Computed values

Ba3Ca2Si2N6 (space group C2/c) | Boltzmann equation in r2SCAN | wave-like tunneling fraction of the lattice thermal conductivity at 300 K calculated with r2SCAN 11.18 % | max-to-min anisotropy ratio of the phonon thermal conductivity at 300 K from r²SCAN BTE calculations 1.21 | lowest principal lattice thermal conductivity at 300 K from the phonon Boltzmann equation with r2SCAN force constants 2.40 W/(m·K) | average frequency-normalised phonon broadening at 300 K at the r2SCAN level 1.7 % | BTE-calculated mean phonon thermal conductivity κ_ph at 300 K using the r²SCAN functional 2.59 W/(m·K)
orthorhombic zinc silicon nitride (space group Pna2_1) | Boltzmann equation in r2SCAN | wave-like tunneling fraction of the lattice thermal conductivity at 300 K calculated with r2SCAN 0.41 % | max-to-min anisotropy ratio of the phonon thermal conductivity at 300 K from r²SCAN BTE calculations 1.19 | lowest principal lattice thermal conductivity at 300 K from the phonon Boltzmann equation with r2SCAN force constants 50.73 W/(m·K) | average frequency-normalised phonon broadening at 300 K at the r2SCAN level 0.8 % | BTE-calculated mean phonon thermal conductivity κ_ph at 300 K using the r²SCAN functional 54.38 W/(m·K)
CaNb2O6 (space group Pbcn) | Boltzmann equation in r2SCAN | wave-like tunneling fraction of the lattice thermal conductivity at 300 K calculated with r2SCAN 14.3 % | max-to-min anisotropy ratio of the phonon thermal conductivity at 300 K from r²SCAN BTE calculations 1.93 | lowest principal lattice thermal conductivity at 300 K from the phonon Boltzmann equation with r2SCAN force constants 2.98 W/(m·K) | average frequency-normalised phonon broadening at 300 K at the r2SCAN level 2.0 % | BTE-calculated mean phonon thermal conductivity κ_ph at 300 K using the r²SCAN functional 3.96 W/(m·K)
NaLa6OsI12 (space group R-3) | Boltzmann equation in r2SCAN | wave-like tunneling fraction of the lattice thermal conductivity at 300 K calculated with r2SCAN 16.37 % | average frequency-normalised phonon broadening at 300 K at the r2SCAN level 3.7 %
Cd2SiO5 (space group Imm2) | Boltzmann equation in r2SCAN | wave-like tunneling fraction of the lattice thermal conductivity at 300 K calculated with r2SCAN 18.76 % | max-to-min anisotropy ratio of the phonon thermal conductivity at 300 K from r²SCAN BTE calculations 1.14 | lowest principal lattice thermal conductivity at 300 K from the phonon Boltzmann equation with r2SCAN force constants 1.28 W/(m·K) | average frequency-normalised phonon broadening at 300 K at the r2SCAN level 6.1 % | BTE-calculated mean phonon thermal conductivity κ_ph at 300 K using the r²SCAN functional 1.40 W/(m·K)
Mg2Si2Sb3P (space group C2) | Boltzmann equation in r2SCAN | wave-like tunneling fraction of the lattice thermal conductivity at 300 K calculated with r2SCAN 0.34 % | max-to-min anisotropy ratio of the phonon thermal conductivity at 300 K from r²SCAN BTE calculations 1.07 | lowest principal lattice thermal conductivity at 300 K from the phonon Boltzmann equation with r2SCAN force constants 10.30 W/(m·K) | average frequency-normalised phonon broadening at 300 K at the r2SCAN level 0.7 % | BTE-calculated mean phonon thermal conductivity κ_ph at 300 K using the r²SCAN functional 10.63 W/(m·K)
magnesium orthotellurate (space group R-3) | Boltzmann equation in r2SCAN | wave-like tunneling fraction of the lattice thermal conductivity at 300 K calculated with r2SCAN 7.26 % | max-to-min anisotropy ratio of the phonon thermal conductivity at 300 K from r²SCAN BTE calculations 1.00 | lowest principal lattice thermal conductivity at 300 K from the phonon Boltzmann equation with r2SCAN force constants 8.33 W/(m·K) | average frequency-normalised phonon broadening at 300 K at the r2SCAN level 1.6 % | BTE-calculated mean phonon thermal conductivity κ_ph at 300 K using the r²SCAN functional 8.34 W/(m·K)
BaCu2GeS4 (space group P3_121) | Boltzmann equation in r2SCAN | wave-like tunneling fraction of the lattice thermal conductivity at 300 K calculated with r2SCAN 10.71 % | max-to-min anisotropy ratio of the phonon thermal conductivity at 300 K from r²SCAN BTE calculations 1.08 | lowest principal lattice thermal conductivity at 300 K from the phonon Boltzmann equation with r2SCAN force constants 1.71 W/(m·K) | average frequency-normalised phonon broadening at 300 K at the r2SCAN level 4.6 % | BTE-calculated mean phonon thermal conductivity κ_ph at 300 K using the r²SCAN functional 1.80 W/(m·K)
BaTa8O14 (space group Pbam) | Boltzmann equation in r2SCAN | wave-like tunneling fraction of the lattice thermal conductivity at 300 K calculated with r2SCAN 3.61 % | max-to-min anisotropy ratio of the phonon thermal conductivity at 300 K from r²SCAN BTE calculations 1.62 | lowest principal lattice thermal conductivity at 300 K from the phonon Boltzmann equation with r2SCAN force constants 7.18 W/(m·K) | average frequency-normalised phonon broadening at 300 K at the r2SCAN level 1.0 % | BTE-calculated mean phonon thermal conductivity κ_ph at 300 K using the r²SCAN functional 9.53 W/(m·K)
Ba3Si2As4 (space group C2/c) | Boltzmann equation in r2SCAN | wave-like tunneling fraction of the lattice thermal conductivity at 300 K calculated with r2SCAN 12.51 % | max-to-min anisotropy ratio of the phonon thermal conductivity at 300 K from r²SCAN BTE calculations 1.47 | lowest principal lattice thermal conductivity at 300 K from the phonon Boltzmann equation with r2SCAN force constants 0.95 W/(m·K) | average frequency-normalised phonon broadening at 300 K at the r2SCAN level 2.0 % | BTE-calculated mean phonon thermal conductivity κ_ph at 300 K using the r²SCAN functional 1.14 W/(m·K)
Cu2In2SeS3 (space group C2) | Boltzmann equation in r2SCAN | wave-like tunneling fraction of the lattice thermal conductivity at 300 K calculated with r2SCAN 1.56 % | max-to-min anisotropy ratio of the phonon thermal conductivity at 300 K from r²SCAN BTE calculations 1.20 | lowest principal lattice thermal conductivity at 300 K from the phonon Boltzmann equation with r2SCAN force constants 6.27 W/(m·K) | average frequency-normalised phonon broadening at 300 K at the r2SCAN level 2.8 % | BTE-calculated mean phonon thermal conductivity κ_ph at 300 K using the r²SCAN functional 6.85 W/(m·K)
SrCuScS3 (space group Cmcm) | Boltzmann equation in r2SCAN | wave-like tunneling fraction of the lattice thermal conductivity at 300 K calculated with r2SCAN 7.40 % | max-to-min anisotropy ratio of the phonon thermal conductivity at 300 K from r²SCAN BTE calculations 2.06 | lowest principal lattice thermal conductivity at 300 K from the phonon Boltzmann equation with r2SCAN force constants 1.96 W/(m·K) | average frequency-normalised phonon broadening at 300 K at the r2SCAN level 2.6 % | BTE-calculated mean phonon thermal conductivity κ_ph at 300 K using the r²SCAN functional 2.72 W/(m·K)